First-principles data

Task: estimate the HSE result for SrEuNiO2Br2 (space group I4mm).
Answer: calculated VBM–CBM gap 1.55 eV